Simulation summary

a-In–Ga–Zn–O with cation ratio In:Ga:Zn = 1:3:6, O atom (neighbours Ga at 1.87 Å (which has 4 O), Ga at 1.97 Å (5 O), Ga at 2.01 Å (5 O); 3.34 Å from the defect) at an O vacancy (charge +1; the missing O was bonded to 1 In, 1 Ga and 2 Zn; nearest metals Zn at 1.8 Å, Zn at 1.9 Å, Ga at 2.3 Å, In at 2.5 Å and Zn at 2.8 Å) by LAK on r2SCAN geometries (remark: a learned potential made the glass; this form is never the stable one in HSE06) => local s spin magnetization inside the PAW sphere 0.005 electrons, n<sub>p</sub>↑ − n<sub>p</sub>↓ within the atomic PAW sphere 0.039 electrons
short-circuited NbN(111)/Ga<sub>0.67</sub>Sc<sub>0.33</sub>N(0001)/NbN(111) capacitor with a wurtzite film and N-terminated electrodes, 8-cation-layer film, minority cations ordered in zigzag chains, rocksalt NbN electrodes strained to the film lattice, monodomain with sharp interfaces, at the contact where P points away from the electrode by r2SCAN+rVV10 (remark: not checked against measurements; the electrode is strained by up to 6.2%; an electrode reconstructed) => interfacial N–Nb contact density (N in the film, Nb in the electrode) 7.0 per nm², minimum distance between N in the film and Nb in the electrode 1.97 Å, mean contact distance d(N_film–Nb_electrode) 1.97 Å, interfacial Sc–N contact density (Sc in the film, N in the electrode) 3.5 per nm², minimum distance between Sc in the film and N in the electrode 2.64 Å, mean contact distance d(Sc_film–N_electrode) 2.64 Å
surface step H<sub>2</sub>* + O* → OH* + H* over Si-terminated MoSi<sub>2</sub>(112) (tetragonal phase) by rev-vdW-DF2 (remark: not checked against measurements) => surface reaction energy ΔE, each adsorbate in its own cell -0.91 eV
otherwise H-saturated Si(110) surface, band of the antisymmetric Si-H stretch of SiH3 bonded to Ge (one mode per cell) at the reacting site after the step SiH4(g) → SiH3* + H* (at two bonded surface atoms (bare Ge and bare Ge)), in-plane cell area of 1.3 nm² by PBEsol (remark: the product may have lower forms) => harmonic frequency 2161 cm^-1
the reaction CH3N(CH)CH3* → CH3N(C)CH3* + H* on W(110) by harmonic transition-state theory on RPBE//rev-vdW-DF2 => log10 of the forward rate constant in s⁻¹ at 200 °C 10.4, log10 of the forward rate constant in s⁻¹ at 300 °C 11.0, log10 of the forward rate constant in s⁻¹ at 400 °C 11.4, log10 of the reverse rate constant in s⁻¹ at 300 °C, per site at unit coverages 4.4
α-cristobalite SiO<sub>2</sub>(101) surface with 4.9 single silanol groups per nm², C atom (in C6H20HfN3O3Sn; bonded to 3 H and N; one of 6 alike) of the adsorbed product of the step Hf-O-H* + Sn(NMe2)4 → Hf-O-Sn(NMe2)3* + HNMe2 (earlier: HfCl4 binds at O-H and loses Cl as HCl, then H2O replaces the grafted group's Cl with OH, releasing HCl (three times)), surface concentration Γ = 0.61 nm⁻² by r2SCAN on r2SCAN+rVV10 geometries (remark: the product may have lower forms) => Bader charge on C in the ground state 0.32 e, Bader charge on C in the core-hole state, including the charge of the hole -0.73 e, increase in the adsorbate's Bader electron population with the core hole (an overestimate of the charge transfer) 0.07, range of initial-state C 1s core-level shifts among like atoms (max − min) 0.49 eV
gallium arsenide in F-43m, Sb substituting for Ga at the (111) coherent twin boundary, rotation-type twin, total supercell charge 0 by PBEsol on rescaled r2SCAN geometries (VASP) (remark: not checked against measurements) => E<sub>seg</sub> at the site nearest the fault plane, negative for binding -0.077 eV, minimum segregation energy among sites near the fault, negative if attractive -0.182 eV
perovskite SrTiO<sub>3</sub>:Zn,Nb (1 Zn_Ti + 2 Nb_Ti per 8 f.u.), most stable configuration found, fully relaxed, P1 symmetry, pseudocubic a ≤ b ≤ c, clamped single-domain values at 0 K by r2SCAN+rVV10 with PBEsol's Born charges and ε∞ (remark: this method missed its lab check; functionals give different space groups; seems to include a switch that may be irreversible; the cell is polar, so this may be a frozen ferroelectric's response; omits the quantum motion that keeps real SrTiO3 non-polar) => effective k value along b over ±1 MV/cm 182, induced polarization along b at 1 MV/cm (stiffer sense) 11.86 μC/cm², b-axis energy storage density (ESD) at 1 MV/cm in the stiffer sense 4.26 J/cm³, change in polarization on applying 1 MV/cm along the softer of the ±b directions 20.26 μC/cm², stored energy density ∫E dP from 0 to 1 MV/cm along b, on the softer side of the P–E curve 4.10 J/cm³
(10-10)-oriented 180° domain wall in Al<sub>0.583</sub>In<sub>0.417</sub>N with the wurtzite structure, inversion domain boundary of zigzag IDB* type, one randomly generated alloy arrangement with 216 sites by r2SCAN+rVV10 => mean bond distance around Al atoms in the domain interior 1.915 Å, mean bond distance around In atoms in the domain interior 2.134 Å, mean bond length of Al at the wall 1.907 Å, mean bond length of In at the wall 2.128 Å
O3 adsorbed on 4H-SiC(0001), with one OH on each top Si atom, coverage 1.02 per nm², intact by r2SCAN+rVV10 (remark: the gap nearly closes, so it's sensitive to the cell and method; an idealized termination) => Bader charge on the adsorbate (net, positive for electron loss) -0.08 e, adsorbate-induced shift of the vacuum level 0.08 eV
a-In–Ga–Zn–O with cation ratio In:Ga:Zn = 2:2:1, O atom (bonded to 3 In at 2.01 to 2.13 Å), undefected host, quenched structure no. 1 by LAK on r2SCAN geometries (remark: such values missed their lab check; a learned potential made the glass) => electric quadrupole coupling constant C_Q of the O-17 nucleus 4.25 MHz
tetragonal strontium titanate in I4/mcm, Cu<sub>Ti</sub> center, q = -1, S = 1, approximate C1 symmetry by PBEsol on HSE06 geometries (remark: some of the distortion may be the host's own) => integrated spin density summed over all Cu sites 0.92 electrons, integrated spin density summed over all O sites 1.00 electrons, integrated spin density summed over all Sr sites -0.02 electrons, integrated spin density summed over all Ti sites 0.11 electrons